With HSE06 hybrid DFT, we obtain for Al substituting for Hf adjacent to N substituting for O in polar orthorhombic hafnium dioxide in Pca21 (charge +1, spin 1/2, on the O site with 3 Hf at a mean 2.10 Å, about C1 symmetry, nucleus: Hf with 6 O at 2.03 to 2.20 Å and 1 N at 2.34 Å, 2.34 Å from the atom with the most spin) (remark: the electron may be partly the host's own; the isotropic part lacks core polarization) a ¹⁷⁷Hf isotropic hyperfine parameter a_iso of -15.0 MHz and a ¹⁷⁷Hf anisotropic hyperfine parameter b (A∥ = a + 2b) of -0.61 MHz.